PBEsol run on Bi6 Ca8 Sr1 (R-3), (0001)-oriented surface, 14.5-Å-thick slab finished: calculated E_g = 0.87 eV
HSE06 run on Au1 C1 Ti3 (Cmcm), neutral gold vacancy, periodic cell with 30 atoms finished: density of states within about 0.4 eV of the Fermi energy = 0.496 states/eV per atom